GGA-PBE predicts that Sn2GeSiO8 (C2/m) has an a of 9.165 angstrom, a unit cell dimension b of 6.068 angstrom, a c of 4.604 angstrom, a theoretical density of 6.047 g/cm^3, an average nearest-neighbor distance ⟨dNN⟩ of 1.878 angstrom and a ∠(a, c) of the conventional cell of 91.18 deg. PET-OMat-S (machine-learned potential) gives TiSnSe4 (Imma) a mean atomic volume of 26 Å3/atom. GGA-PBEsol predicts that CuPt-type Ga2AsSb(11-20) surface (slab thickness = 4.2 Å) has a theoretical Eg of 1.2 eV. As measured, bulk GaAs0.5Sb0.5 (alloy, F-43m) has a band gap of 0.81 eV. GGA-PBEsol gives B2 cobalt aluminide(110) surface (Pm-3m) (slab thickness = 12.0 Å) a WF of 5.0 eV. PBE+D3 gives hexagonal diamond tin(10-10) surface (P63/mmc) (d_slab = 4.0 Å, hydrogen termination) (remark: doubtful: it includes the strain energy of another functional's geometry) an E_surf with the bulk solid and H2 molecules as reference states of 0.477 J m-2. GGA-PBE predicts that InAlS3 (R3c) (remark: doubtful: it includes the strain energy of another functional's geometry) has an enthalpy of formation of -0.8 eV atom⁻¹. GGA-PBEsol predicts that the (100) surface of WTiO4 (Pmma) (5.9 Å film) has a DOS near EF (about ±0.2 eV) of 0.179 states/eV per atom. GGA-PBEsol predicts that EuCd2As2(0001) surface (P-3m1) (slab thickness = 7.1 Å) has a highest spin moment of any atom of 6.785 Bohr magnetons.